Formula & Space group & Case & Theory & net spin magnetization integrated over the cell [μ_B] & Maximum spin magnetic moment on a single atom [μ_B] \\
\hline
K3InBr4 & I4/mmm & neutral Br vacancy (next to 1 In and 5 K), 32-atom cell & GGA-PBEsol & 1 & 0.221 \\